Simulation summary

[rev-vdW-DF2] SiHCl3* scission to SiCl3* + H* on Si-terminated PtSi (011) (axis convention b < a < c) precovered by 15.8 Si nm⁻², simulation cell of 1.58 nm² in the surface plane (remark: the saddle has no imaginary mode on a rigid slab; the search may have missed a lower arrangement of the layer): silicon-hydrogen distance in the activated complex (bond being broken) = 1.64 Å, q_ads(TS), net Bader charge = -0.47 e, zero-point energy contribution to the forward activation barrier = -0.07 eV
[rev-vdW-DF2] surface reaction SiH4(ads) + F(ads) → SiH3(ads) + HF(ads) on Si-terminated HfSi(210) (lattice parameters b < c < a): silicon-hydrogen distance in the activated complex (bond being broken) = 2.35 Å, length of the forming H-F bond in the transition state = 1.17 Å, ν_imag of the transition state (magnitude, slab frozen) = 902 cm⁻¹, q_ads(TS), net Bader charge = -0.92 e, zero-point energy contribution to the forward activation barrier = -0.14 eV